HISS gives S_N at an interfacial N dangling bond with three Ga back-bonds in SiO$_{2}$ on the polar faces of Al$_{0.25}$Ga$_{0.75}$N (SiO$_{2}$/Al$_{0.25}$Ga$_{0.75}$N interface 2, nitrogen-polar (000-1) orientation of the Al$_{0.25}$Ga$_{0.75}$N, 1.1 Å into the Al$_{0.25}$Ga$_{0.75}$N) (remark: one site in one model; a metastable level in HSE06; the carrier is trapped on other atoms nearby; the same calculation in HSE06 missed its lab check) an energy of the +2/+1 transition level relative to the valence-band edge of Al$_{0.25}$Ga$_{0.75}$N of 0.01 eV and an energy of the +1/0 transition level relative to the valence-band edge of Al$_{0.25}$Ga$_{0.75}$N of 0.97 eV.
DFT-r2SCAN gives calcium diffusion via vacancies in Si$_{2}$Ti in Fddd (substitutional on the Si site, paired with V_Si, lattice parameters a < b < c) (remark: not checked against measurements; activation energies built on it missed their lab check) an activation energy for migration in the [1-10] direction of 1.76 eV, an upper limit on the migration energy for diffusion in all three dimensions of 1.79 eV and a peak energy of the highest impurity–vacancy exchange step, measured from the most strongly bound impurity–vacancy pair of 1.74 eV.
r2SCAN+rVV10 gives an unsupported (101) nanosheet comprising 8 cationic layers of orthorhombic Pca21-ZrO$_{2}$ (polar axis ∥ c, double-sided HF adsorption at 1 per 37 Å² per face) (remark: not checked against measurements; it may have no barrier to the lower form; only metastable) a mean bond length of F bound to 1 cation (at the polarization's negative face) of 1.91 Å, a mean Bader charge of F bound to 1 cation (at the polarization's negative face) of -0.70 e, an average M–O_2c bond length on the negative polar face of 1.96 Å, an average partial charge (Bader) of O with cation coordination number 2 at the negative polar surface of -1.23 e, an average M–O_3c bond length on the negative polar face of 2.13 Å and an average partial charge (Bader) of O with cation coordination number 3 at the negative polar surface of -1.32 e.
DFT-r2SCAN predicts that InAs in F-43m (in uniaxial strain normal to (110), lateral lattice held) has a stiffness of the softest long-wavelength acoustic mode at a tensile strain of 21% of 7.2 GPa.
HISS gives a complex of tantalum incorporated on the hafnium sublattice and hydrogen in an interstitial position in monoclinic HfO$_{2}$ (net spin moment: 1 μB for charge +1, 0 μB for charge 0, metastable defect configuration for charge +1) (remark: one charge is never the lowest (negative U); a lower electronic state was found; such values missed their lab check) a vertical excitation energy from the defect level to the CBM, initial charge state 0 of 5.45 eV.
DFT-r2SCAN predicts that an O atom (bonded to 4 In; 3.62 Å from the defect) at interstitial H (charge -1; as a hydroxyl; nearest metals In at 2.6 Å, In at 2.8 Å, In at 2.8 Å, In at 2.8 Å and In at 2.8 Å) in amorphous oxide of In and Zn in the atomic ratio 5:1 (remark: such values missed their lab check; a learned potential made the glass; it may ionize in a larger cell; metals trap two of the electrons, and in HSE06 such forms are almost never as stable as charge +1; includes a lasting rearrangement of the glass) has a C_Q(¹⁷O) of 2.50 MHz and an asymmetry η$_{Q}$ of the quadrupole coupling tensor of 0.49.
LAK on r2SCAN geometries predicts that an O atom (of a hydroxyl; neighbours Ga at 1.86 Å (which has 4 O), In at 2.26 Å (5 O); H at 0.986 Å; 0.99 Å from the defect) at interstitial H (charge -1; as a hydroxyl; nearest metals Ga at 2.4 Å, In at 2.7 Å, Ga at 2.8 Å, Ga at 3.1 Å and Ga at 3.2 Å) in amorphous oxide of In and Ga in the atomic ratio 1:2 (remark: such values missed their lab check; a learned potential made the glass; metals trap two of the electrons, and in HSE06 such forms are almost never as stable as charge +1; includes a lasting rearrangement of the glass) has a C_Q(¹⁷O) of 6.27 MHz and an asymmetry η$_{Q}$ of the quadrupole coupling tensor of 0.75.
DFT-r2SCAN gives an O atom (neighbours In at 2.17 Å (which has 5 O), In at 2.18 Å (4 O), In at 2.26 Å (6 O), In at 2.30 Å (6 O); 3.77 Å from the defect) at an O vacancy (charge 0; the missing O was bonded to 2 In and 1 Zn; nearest metals In at 1.5 Å, In at 1.9 Å, Zn at 2.1 Å, Zn at 3.6 Å and In at 3.6 Å) in amorphous oxide of In and Zn in the atomic ratio 2:1 (remark: not checked against measurements; a learned potential made the glass; includes a lasting rearrangement of the glass; with the core hole its sign may differ) an initial-state O 1s core-level binding energy shift relative to the O average in the defect-free film of -0.08 eV and an initial-state chemical shift of the O 1s XPS binding energy from the same atom's defect-free value of -0.20 eV.